Simulation summary

| formula | space group | system | theory | remark | result |
|---|---|---|---|---|---|
| orthorhombic ZrTi2SiO8 | Cmmm | neutral Si vacancy (VSi), cell size N_atoms = 48 | DFT (PBEsol) | - | net spin magnetisation per cell 1.964 μB; largest local spin magnetic moment μ_spin 0.222 μB |
| MoTe2 | P-6m2 | neutral Mo-on-Te antisite (site 2 of 4), 48-atom cell | r²SCAN+rVV10 | doubtful | net spin magnetisation per cell 0.125 μB; largest local spin magnetic moment μ_spin 0.070 μB |
| InGaAl2P4 | Amm2 | Ti substituting for In, 1 in 4 | DFT (PBEsol) | - | net spin magnetisation per cell 1 μB; largest local spin magnetic moment μ_spin 0.639 μB |
| rhombohedral Zn2Cr3GaSe8 | R-3m | neutral Ga self-interstitial (Ga_i), cell size N_atoms = 28 | r2SCAN meta-GGA | not the ground state; doubtful: the moment doesn't fit the electron count, so bands are partly filled on this k-mesh | net spin magnetisation per cell 18.7 μB; largest local spin magnetic moment μ_spin 3.166 μB |
| monoclinic MgV2O6 (magnesium metavanadate) | C2/c | Cu atom occupying a Mg lattice site (Cu_Mg), sublattice concentration 1/4 | PBEsol+U | - | net spin magnetisation per cell 1 μB; largest local spin magnetic moment μ_spin 0.692 μB |
| orthorhombic CaGe2O5 | Pbam | H atom occupying an O lattice site (HO) (site 1 of 4), sublattice concentration 1/20 | vdW-DF | - | net spin magnetisation per cell 1 μB; largest local spin magnetic moment μ_spin 0.318 μB |
| Ca2GeO4 | Fddd | Sb substituting for Ge, 1 in 6 | TASK | - | net spin magnetisation per cell 1 μB; largest local spin magnetic moment μ_spin 0.181 μB |
| rhombohedral RhCr3S6 | R-3 | Sn atom occupying a Cr lattice site (SnCr) (site 2 of 2), sublattice concentration 1/9 | HSE12s | - | net spin magnetisation per cell 5 μB; largest local spin magnetic moment μ_spin 3.245 μB |
| stannite Cu2CdGeSe4 | I-42m | As substituting for Ge, 1 in 5 | DFT-LDA | doubtful: the moment doesn't fit the electron count, so bands are partly filled on this k-mesh | net spin magnetisation per cell 0.625 μB; largest local spin magnetic moment μ_spin 0.039 μB |
| Bi2Al4O9 | Pbam | Cd substituting for Al (6-fold site), 1 in 8 | r2SCAN meta-GGA | doubtful | net spin magnetisation per cell 0.500 μB; largest local spin magnetic moment μ_spin 0.103 μB |
| hexagonal β-CuCNS | - | Ta atom occupying a Cu lattice site (TaCu), sublattice concentration 1/8 | HSE06 hybrid DFT | - | net spin magnetisation per cell 2 μB |
| H4MnO2Br2 | C2/m | Te substituting for Br, 1 in 8 | r2SCAN meta-GGA | not the ground state | net spin magnetisation per cell 19 μB; largest local spin magnetic moment μ_spin 4.351 μB |
| rhombohedral Ga7AlAsSb7 | R3m | neutral Sb-on-Ga antisite (SbGa) (site 6 of 7), cell size N_atoms = 48 | DFT-LDA | doubtful | net spin magnetisation per cell 0.000 μB |
| monoclinic Cd5S3Te2 | Cm | P atom occupying a S lattice site (PS) (site 2 of 3), sublattice concentration 1/9 | N12 | doubtful | net spin magnetisation per cell 0.497 μB; largest local spin magnetic moment μ_spin 0.061 μB |
| tetragonal La2Mo2O7 | I41/amd | Cl atom occupying an O lattice site (ClO) (next to 2 Mo), sublattice concentration 1/28 | HISS | - | net spin magnetisation per cell 17 μB; largest local spin magnetic moment μ_spin 1.632 μB |
| delafossite LaCuO2 | R-3m | Bi atom occupying a Cu lattice site (BiCu), sublattice concentration 1/8 | TASK | - | net spin magnetisation per cell 2.001 μB |